Computed values

Calculations on Ag2 Cd1 S1 Se3 Sn1 (space group Amm2, orthorhombic) with MS0 yield a density of states within about 0.4 eV of the Fermi level of 0.271 states/eV per atom.